Calculated properties

formula, symmetry, theory, minimum center-to-center spacing of two waveguides at a wavelength of 633 nm [nm]
rhombohedral TiGeO3, "R3m, rhombohedral", "MPB, on r²SCAN+rVV10 with the gap of HSE06", 690